When LaCrMoO₆ in P-31c, #163 is calculated with r²SCAN+U, the m* of holes parallel to the (001) plane is 3.2 m₀ and the hole mass parallel to the c-axis is 4.2 m₀.
We ran r2SCAN on B2 ScCu in Pm-3m, #221 and found that its CIELAB lightness L* is 68, its a* (CIELAB colour) is 7, its b* is 13 and its C*ab is 14.
We ran r2SCAN on Hf₂ZnAl in Amm2, #38 and found that its plasma energy ħω_p is 4.72 eV, its rms electron group velocity at EF is 5.20 ×10⁵ m/s, its ρλ is 11.9 ×10⁻¹⁶ Ω m², its lowest Drude plasma frequency is 3.66 eV, its Drude plasma energy (maximum over directions) is 6.29 eV and its ρλ product along the best axis is 7.10 ×10⁻¹⁶ Ω m².
When Mg₈ZnIn₂ in Immm, #71 is calculated with r2SCAN, the CIELAB lightness L* is 92, the a* (CIELAB colour) is -1, the b* is -2 and the C*ab is 2.
We ran r²SCAN+rVV10 on CaLaCuSe₃ in Pnma, #62 and found that its hole mass parallel to the c-axis is 0.40 m₀, its effective hole mass parallel to a is 1.0 m₀ and its mh* along b is 1.4 m₀.
When ScP₂S₆ in R3, #146 is calculated with r²SCAN+rVV10, the reflectivity (450 nm) is 22 %, the reflectivity (550 nm) is 17 %, the reflectivity (633 nm) is 15 % and the reflectivity (650 nm) is 14 %.
We ran r2SCAN on Rb3GdSi2O7 in P63/mmc and found that its average volume per atom is 16.5 Å³ per atom.
We ran r2SCAN on WCr₂Si₆ in C222, #21 and found that its me* (DOS) is 1.1 m₀, its NC (300 K) is 2.8e+19 cm⁻³, its energy difference between the first and second conduction bands is 0.25 eV, its mh is 0.83 m₀, its effective hole mass for density of states calculations is 1.3 m₀ and its valence band effective density of states Nv at 300 K is 3.6e+19 cm⁻³.
We ran r2SCAN on Cs₂LaCu₃F₁₂ in R-3m, #166 and found that its DOS at the Fermi level is 0.037 per eV per atom.
When Ca₃Au₈Bi in P3m1, #156 is calculated with r2SCAN, the plasma energy ħω_p is 3.41 eV, the rms electron group velocity at EF is 5.52 ×10⁵ m/s, the ρλ is 24.7 ×10⁻¹⁶ Ω m², the lowest Drude plasma frequency is 3.16 eV, the Drude plasma energy (maximum over directions) is 3.53 eV and the ρλ product along the best axis is 22.6 ×10⁻¹⁶ Ω m².
When SrPd3B in Pm-3m is calculated with r2SCAN, the mean Bader effective charge QB of Sr is 1.37 e, the mean Bader effective charge QB of Pd is -0.43 e and the mean Bader effective charge QB of B is -0.08 e.
When Cr₂VS₄ in Pbam, #55 is calculated with r2SCAN, the average atomic basin volume of chromium from Bader analysis is 9.6 Å^3, the average atomic basin volume of vanadium from Bader analysis is 10.0 Å^3 and the average atomic basin volume of sulfur from Bader analysis is 22.3 Å^3.
We ran r2SCAN on Zr₂NbGe in P4/mmm, #123 and found that its interband ε2 at 3 eV is 17 and its interband ε2 at 5 eV is 9.1.
When V₃Mn₄Ge in Pmmm, #47 is calculated with r²SCAN + spin-orbit coupling, the magnetic hardness parameter κ is 0.65, the theoretical (BH)_max is 56 kJ/m³ and the spin-only magnetisation is 0.53 T.
When Pd₉Zn₂Bi in P4/mmm, #123 is calculated with r2SCAN, the avg. Im ε_inter for λ from 800 to 2500 nm is 46.
We ran r²SCAN+U on YCrTiO₅ in Pbam, #55 and found that its electron effective mass m* is 2.60 m₀.
We ran r²SCAN+rVV10 on C11H9Cl2N3O5 in P-1 and found that its nearest-neighbour C–Cl distance is 1.72 angstrom.
We ran HSE06 + spin-orbit coupling on AgIn₃Sb₂Te₂ in P-4m2, #115 and found that its largest eigenvalue of the hole effective mass tensor is 0.43 m₀, its effective hole mass for density of states calculations is 0.33 m₀ and its valence band effective density of states Nv at 300 K is 4.8e+18 cm⁻³.
When Rb₂K₃AtO₆ in C2/m, #12 is calculated with r2SCAN, the VB1–VB2 splitting is 0.00 eV.
We ran r2SCAN on LaScCo₄B₄ in P4/mmm, #123 and found that its partial DOS of La 5d states at EF per eV and La atom is 0.46, its partial DOS of La 4f states at EF per eV and La atom is 0.075, its partial DOS of Sc 3d states at EF per eV and Sc atom is 0.27, its partial DOS of Co 3d states at EF per eV and Co atom is 0.35 and its partial DOS of B 2p states at EF per eV and B atom is 0.15.
When Sr2RhIrSn4 in Amm2 is calculated with r2SCAN, the average volume per atom is 24.4 Å³ per atom.
When hexagonal GdPdAl is calculated with r2SCAN, the mean Bader effective charge QB of Gd is 1.48 e, the mean Bader effective charge QB of Pd is -2.19 e and the mean Bader effective charge QB of Al is 0.71 e.
When Hf₂Pd₂AlBi in I-42d, #122 is calculated with r2SCAN, the average volume per atom is 20.9 Å³ per atom.
When RbPuTe₂ in R-3m, #166 is calculated with r²SCAN+rVV10, the principal EFG component Vzz at the Rb site is -2.94 ×10²¹ V/m², the rubidium electric field gradient (EFG) asymmetry parameter is 0.09, the magnitude of the Rb quadrupole coupling constant is 9.48 MHz, the frequency of the uppermost Rb NQR line is 4.75 MHz, the principal EFG component Vzz at the Te site is -2.24 ×10²¹ V/m² and the tellurium electric field gradient (EFG) asymmetry parameter is 0.06.
When VAgAu2 in P4/mmm is calculated with r2SCAN, the V 3d PDOS per atom integrated over occupied states is 3.9, the mean energy of the filled vanadium 3d states measured from the Fermi level is -1.54 eV, the Ag 4d PDOS per atom integrated over occupied states is 9.9, the mean energy of the filled silver 4d states measured from the Fermi level is -4.57 eV, the Au 5d PDOS per atom integrated over occupied states is 9.7 and the mean energy of the filled gold 5d states measured from the Fermi level is -4.85 eV.
When BiCuO2 in R-3m is calculated with HSE06, the calculated bandgap is 1.66 eV.
We ran r2SCAN on TiNb₂Pd in P4mm, #99 and found that its reflectivity (450 nm) is 55 %, its reflectivity (550 nm) is 64 %, its reflectivity (633 nm) is 67 % and its reflectivity (650 nm) is 67 %.
We ran r2SCAN on BaPd₆Au₆ in Immm, #71 and found that its partial DOS of Ba 5d states at EF per eV and Ba atom is 0.21, its partial DOS of Pd 4d states at EF per eV and Pd atom is 0.62 and its partial DOS of Au 5d states at EF per eV and Au atom is 0.12.
We ran r²SCAN+rVV10 on 1T-PtSe2 in P-3m1 and found that its bulk resistivity times mean free path along the axis where the product is largest is 210 ×10⁻¹⁶ Ω m².
We ran r²SCAN+rVV10 on Cs₃Tm₃PaS₈ in R-3m, #166 and found that its nearest-neighbour Tm–S distance is 2.71 angstrom, its nearest-neighbour Pa–S distance is 2.74 angstrom and its nearest-neighbour Cs–S distance is 3.48 angstrom.
We ran r2SCAN on ScGa₃Al₂ in Cmmm, #65 (remark: metallic, and in good metals electrons carry most of the heat) and found that its B/G ratio is 2.50, its longitudinal sound velocity vL is 4.99 km/s, its shear wave velocity is 2.55 km/s, its average sound speed v_avg is 2.85 km/s, its Debye characteristic temperature is 331 K and its minimum phonon thermal conductivity is 0.85 W/(m K).
When C₁₀H₁₂S₄ in P-1, #2 is calculated with r²SCAN+rVV10, the 45 component of the elastic stiffness tensor in Voigt notation is 1.3 GPa, the 46 component of the elastic stiffness tensor in Voigt notation is 6.1 GPa and the 56 component of the elastic stiffness tensor in Voigt notation is 0.8 GPa.